Simulation summary

Cs3Fe2Br9 [P63/mmc] by r²SCAN+U+rVV10 => average on-site force constant of Cs 24 N/m, average on-site force constant of Fe 119 N/m, average on-site force constant of Br 58 N/m
CaZnTi2O6 [C2/c] by r2SCAN meta-GGA => average on-site force constant of Ca 113 N/m, average on-site force constant of Zn 180 N/m, average on-site force constant of Ti 503 N/m, average on-site force constant of O 220 N/m
BaBiMgF7 [P21/c] by r2SCAN meta-GGA => average on-site force constant of Ba 89 N/m, average on-site force constant of Bi 231 N/m, average on-site force constant of Mg 197 N/m, average on-site force constant of F 88 N/m
chalcopyrite ZnGeAs2 [I-42d] by r2SCAN meta-GGA => average on-site force constant of Zn 107 N/m, average on-site force constant of Ge 186 N/m, average on-site force constant of As 171 N/m
Ir2Al9 [P21/c] by r2SCAN meta-GGA => average on-site force constant of Ir 260 N/m, average on-site force constant of Al 116 N/m
MgCdTeSe [R3m] by r²SCAN+rVV10 => average on-site force constant of Mg 77 N/m, average on-site force constant of Cd 92 N/m, average on-site force constant of Te 116 N/m, average on-site force constant of Se 97 N/m
Ba2CrO4 [P21/c] by r²SCAN+U => average on-site force constant of Ba 94 N/m, average on-site force constant of Cr 529 N/m, average on-site force constant of O 168 N/m
Pr2Mn2O3Se2 [I4/mmm] by r2SCAN meta-GGA => average on-site force constant of Pr 188 N/m, average on-site force constant of Mn 100 N/m, average on-site force constant of O 152 N/m, average on-site force constant of Se 80 N/m
HgZn3S4 [P-43m] by r2SCAN meta-GGA => average on-site force constant of Hg 84 N/m, average on-site force constant of Zn 102 N/m, average on-site force constant of S 144 N/m
Cd2OSe [Cmc21] by r2SCAN meta-GGA => average on-site force constant of Cd 102 N/m, average on-site force constant of O 140 N/m, average on-site force constant of Se 89 N/m
zinc germanate [P4122] by r2SCAN meta-GGA => average on-site force constant of Zn 166 N/m, average on-site force constant of Ge 425 N/m, average on-site force constant of O 237 N/m
Ba2GaSnP [P21/m] by r²SCAN+rVV10 => average on-site force constant of Ba 59 N/m, average on-site force constant of Ga 107 N/m, average on-site force constant of Sn 73 N/m, average on-site force constant of P 105 N/m
Y2O2Se [P-3m1] by r2SCAN meta-GGA => average on-site force constant of Y 204 N/m, average on-site force constant of O 159 N/m, average on-site force constant of Se 115 N/m
MnInCr4S8 [F-43m] by r2SCAN meta-GGA => average on-site force constant of Mn 105 N/m, average on-site force constant of In 148 N/m, average on-site force constant of Cr 171 N/m, average on-site force constant of S 137 N/m
Ag2GeO3 [Cmc21] by r2SCAN meta-GGA => average on-site force constant of Ag 65 N/m, average on-site force constant of Ge 540 N/m, average on-site force constant of O 226 N/m
Ba4OF6 [P63mc] by r2SCAN meta-GGA => average on-site force constant of Ba 116 N/m, average on-site force constant of O 138 N/m, average on-site force constant of F 44 N/m